DFT results

HfZrO4 (Pc), vacancy of O next to interstitial H, polar orthorhombic phase, Hf and Zr in alternate (001) planes, charge -2, spin 1/2, on the O site with 1 Hf and 2 Zr at a mean 2.11 Å, about C1 symmetry, nucleus: Hf with 7 O at 2.02 to 2.28 Å, 3.39 Å from the atom with the most spin
functional: DFT-HSE06
remark: hardly checked against measurements for such a metal; the isotropic part lacks core polarization
smallest-magnitude principal value of the ¹⁷⁷Hf hyperfine tensor: -5.21 MHz
principal component of A(¹⁷⁷Hf) with the second-largest magnitude: -5.65 MHz
largest-magnitude principal value of the ¹⁷⁷Hf hyperfine tensor: -7.08 MHz

monoclinic HfO2 (P21/c), Al on Hf's site, charge +1, spin 1, about C1 symmetry, nucleus: Hf with 7 O at 2.01 to 2.29 Å, 4.08 Å from the atom with the most spin
functional: DFT-HSE06
remark: a lower, rearranged state exists; the isotropic part lacks core polarization
smallest-magnitude principal value of the ¹⁷⁷Hf hyperfine tensor: -9.48 MHz
principal component of A(¹⁷⁷Hf) with the second-largest magnitude: -10.1 MHz
largest-magnitude principal value of the ¹⁷⁷Hf hyperfine tensor: -10.7 MHz